RuW2Se4 (space group P-1)
functional: PET-OMAD-S (machine-learned potential)
lowest optical phonon at the zone centre (negative if imaginary): 75.44 cm⁻¹

Al2Ag3Sr (space group Cmcm), neutral Ag vacancy defect (VAg) (8-fold site), 24-atom supercell, referenced to the pure elements
functional: r2SCAN
formation energy: 0.96 eV

Fe4TmSi2(100) slab (space group P42/mnm), film thickness 3.5 Å
functional: PBEsol+DMFT
largest lasting moment of a d shell in the paramagnet: 2.249 μB
largest instantaneous moment of a d shell: 2.587 μB

NbTi2Ge2 (space group P4/mbm), neutral Nb vacancy defect (VNb), supercell of 40 atoms
functional: r2SCAN+SOC
density of states within about 0.4 eV of the Fermi level: 0.564 states/eV per atom

Al4BaS7 (space group Pmn21), As dopant on a S site (AsS) (site 3 of 4), 1 out of 14
functional: PBEsol
net spin moment of the cell: 1 μB
largest spin moment on one atom: 0.336 μB

Pd2ErSi2 (space group I4/mmm)
functional: PBEsol
formation energy: -0.97 eV/atom

Ag4Cu3 (space group I4mm), (100) surface, 7.1 Å film
functional: HSE06
work function: 4.19 eV

Ga3PdSc4 (space group P4/mmm)
functional: PBEsol
lowest optical phonon at the zone centre (negative if imaginary): 77.66 cm⁻¹